First-principles data

compound & system & method & result \\
\hline
TaS$_{2}$ & nanosheet, two layers, turned 180°, S over S & DFT-LDA & density of states N(E) averaged over approximately E$_{F}$ ± 0.2 eV 0.755 states/eV per atom \\
CrPI & sheet, two layers, parallel, P over Cr & rev-vdW-DF2 & density of states N(E) averaged over approximately E$_{F}$ ± 0.2 eV 0.567 states/eV per atom; spin polarization P close to the Fermi level 98.53 %; maximum spin magnetic moment on a single atom 2.352 μB; bilayer E$_{bind}$ per unit area 0.551 J/m2 \\